Simulation summary

harmonic transition-state theory on r2SCAN+rVV10//rev-vdW-DF2 gives the step in which adsorbed CH3CHC and adsorbed O react to give adsorbed CH2CHC and adsorbed OH on Co(0001) (remark: the same calculation in rev-vdW-DF2 missed its lab check on barriers) a log10(k_f/s⁻¹) at 200 °C, per site at unit coverages of 3.1, a log10(k_f/s⁻¹) at 300 °C, per site at unit coverages of 4.8, a log10(k_f/s⁻¹) at 400 °C, per site at unit coverages of 6.0 and a log10 of the reverse reaction rate per site in s⁻¹ at unit coverages and 300 °C of 4.6.
harmonic transition-state theory on r2SCAN+rVV10//rev-vdW-DF2 predicts that the reaction dmbd* + O* → CH3C(CH)C(CH2)CH3* + OH* on Ru(0001) (dmbd: 2,3-dimethylbutadiene) (remark: the same calculation in rev-vdW-DF2 missed its lab check on barriers) has a log10(k_f/s⁻¹) at 200 °C, per site at unit coverages of -0.5, a log10(k_f/s⁻¹) at 300 °C, per site at unit coverages of 1.9, a log10(k_f/s⁻¹) at 400 °C, per site at unit coverages of 3.6 and a log10 of the reverse reaction rate per site in s⁻¹ at unit coverages and 300 °C of 4.2.
harmonic transition-state theory on rev-vdW-DF2 gives the reaction SiBrCl2* → SiCl2* + Br* on Si-terminated tetragonal WSi2(112) (remark: this method missed its lab check on barriers; the saddle is mainly another motion than the bond's breaking) a 200 °C forward rate constant, log10(k/s⁻¹) of 10.5, a 300 °C forward rate constant, log10(k/s⁻¹) of 10.8, a 400 °C forward rate constant, log10(k/s⁻¹) of 11.0 and a log10 of the reverse reaction rate per site in s⁻¹ at unit coverages and 300 °C of 6.8.
harmonic transition-state theory on RPBE//rev-vdW-DF2 gives the formation of cyclo[C(CH3)CH2CH2CH2CH]* and H* from cyclo[C(CH3)CH2CH2CH2CH2]* on the Si termination of PtSi(011) (lattice constants b < a < c) a 200 °C forward rate constant, log10(k/s⁻¹) of 2.6, a 300 °C forward rate constant, log10(k/s⁻¹) of 4.5, a 400 °C forward rate constant, log10(k/s⁻¹) of 5.8 and a log10 of the reverse reaction rate per site in s⁻¹ at unit coverages and 300 °C of 1.4.
harmonic transition-state theory on optB88-vdW//rev-vdW-DF2 gives the decomposition of surface-bound SiClN(CH3)2 to surface-bound N(CH3)2 and SiCl on silicon-terminated TaSi2(10-12) (remark: the same calculation in rev-vdW-DF2 missed its lab check on barriers) a 200 °C forward rate constant, log10(k/s⁻¹) of 9.1, a 300 °C forward rate constant, log10(k/s⁻¹) of 9.8, a 400 °C forward rate constant, log10(k/s⁻¹) of 10.3 and a log10 of the reverse reaction rate per site in s⁻¹ at unit coverages and 300 °C of 7.9.
harmonic transition-state theory on optB88-vdW//rev-vdW-DF2 gives cleavage of fluorine from surface-bound AlFI, with AlI and F both staying adsorbed, on Al3Ta(110) terminated by aluminum (remark: the same calculation in rev-vdW-DF2 missed its lab check on barriers) a 200 °C forward rate constant, log10(k/s⁻¹) of 6.0, a 300 °C forward rate constant, log10(k/s⁻¹) of 7.3 and a 400 °C forward rate constant, log10(k/s⁻¹) of 8.1.
harmonic transition-state theory on optB88-vdW//rev-vdW-DF2 predicts that the surface reaction HCN_ads → CH_ads + N_ads on single-crystal W(110) (remark: the same calculation in rev-vdW-DF2 missed its lab check on barriers) has a 200 °C forward rate constant, log10(k/s⁻¹) of 3.9, a 300 °C forward rate constant, log10(k/s⁻¹) of 5.5, a 400 °C forward rate constant, log10(k/s⁻¹) of 6.7, a log10 of the reverse reaction rate per site in s⁻¹ at unit coverages and 300 °C of -2.6 and a log10 of the reactive uptake coefficient per gas-surface collision at T = 300 °C of 0.0.
harmonic transition-state theory on r2SCAN+rVV10//rev-vdW-DF2 gives the reaction CHCOH* → CCOH* + H* on Cu(111) (remark: the same calculation in rev-vdW-DF2 missed its lab check on barriers) a 200 °C forward rate constant, log10(k/s⁻¹) of -4.3, a 300 °C forward rate constant, log10(k/s⁻¹) of -1.2, a 400 °C forward rate constant, log10(k/s⁻¹) of 1.0, a log10 of the reverse reaction rate per site in s⁻¹ at unit coverages and 300 °C of 4.4 and a log10 of the reactive uptake coefficient per gas-surface collision at T = 300 °C of 0.0.
harmonic transition-state theory on rev-vdW-DF2 gives the TaN(10-11) surface reaction Ta(NH2)Cl4* → Ta(NH)Cl4* + H* (ε phase, N-terminated slab) (remark: this method missed its lab check on barriers; a bond is so stretched that an adsorbate may be little more than its pieces; a lower path, on which other bonds change too, may exist; the barrier may be far too high, as the path may not begin at the reactant's lowest pose) a 200 °C forward rate constant, log10(k/s⁻¹) of -0.3, a 300 °C forward rate constant, log10(k/s⁻¹) of 2.2, a 400 °C forward rate constant, log10(k/s⁻¹) of 3.9 and a log10 of the reverse reaction rate per site in s⁻¹ at unit coverages and 300 °C of -9.0.
harmonic transition-state theory on rev-vdW-DF2 gives loss of one Cl atom from adsorbed SiCl2F2 to the surface, forming SiClF2* and Cl*, on Si-terminated TiSi2 (C54) (111) (remark: this method missed its lab check on barriers) a 200 °C forward rate constant, log10(k/s⁻¹) of 5.9, a 300 °C forward rate constant, log10(k/s⁻¹) of 7.0, a 400 °C forward rate constant, log10(k/s⁻¹) of 7.8, a log10 of the reverse reaction rate per site in s⁻¹ at unit coverages and 300 °C of 2.1 and a log10 of the reactive uptake coefficient per gas-surface collision at T = 300 °C of -6.7.
harmonic transition-state theory on RPBE//rev-vdW-DF2 gives CHCHC(O)CHCHCCH(ads) → CHCHC(O)CHCHC(ads) + CH(ads) on Mo(110) a 200 °C forward rate constant, log10(k/s⁻¹) of 6.1, a 300 °C forward rate constant, log10(k/s⁻¹) of 7.3, a 400 °C forward rate constant, log10(k/s⁻¹) of 8.2 and a log10 of the reverse reaction rate per site in s⁻¹ at unit coverages and 300 °C of 1.9.
harmonic transition-state theory on r2SCAN+rVV10//rev-vdW-DF2 predicts that the reaction Al(EtCp)(CH3)* → Al(CH3)* + (EtCp)* on Al/Ni-terminated NiAl(110) (remark: the same calculation in rev-vdW-DF2 missed its lab check on barriers) has a 200 °C forward rate constant, log10(k/s⁻¹) of 9.4, a 300 °C forward rate constant, log10(k/s⁻¹) of 9.9, a 400 °C forward rate constant, log10(k/s⁻¹) of 10.2 and a log10 of the reverse reaction rate per site in s⁻¹ at unit coverages and 300 °C of 7.7.